Computed values

With G0W0 from r2SCAN, we obtain for tungsten tetrachloride oxide (space group I4) a least direct gap by G0W0 from r2SCAN of 3.72 eV and an excess of the least direct gap over the band gap by G0W0 from r2SCAN of 0.10 eV.

Calculations on PaIr₃B₂ (space group P6/mmm) with r2SCAN yield a density of 16.92 g/cm³, an energy above competing phases of -38 meV/atom, a cohesive energy of 7.37 eV/atom and a states at Fermi level of 0.26 per eV per atom.

Calculations on Na₂Co₃Ni₉Ge₄As₃ (space group P-6) (double counting: fixed, kelvin: 600) with PBEsol+DMFT at 600 K with a fixed double counting yield a magnetic ions' share of the states at the poorer edge of the gap by DMFT, taken as 0 if there is no gap or a wide band sets it of 0.0 %.

Calculations on potassium aurate(III) (space group Immm) (compare: structure) with LDA yield a calculated band gap in LDA of 1.43 eV.

Calculations on K2MgSi2N4 (space group C222) with HSE06 yield a volume of 15.2 Å³ per atom.

With HSE06, we obtain for KCaBiI₆ (space group P312) a calculated band gap of 3.59 eV.

With r2SCAN, we obtain for PdHfS2 (space group Pnma) a shear modulus of 45 GPa and a Young's modulus of 118 GPa.

Calculations on KSr2Ta3O10 (space group P4/mmm) with HSE06 yield a volume of 14.7 Å³ per atom.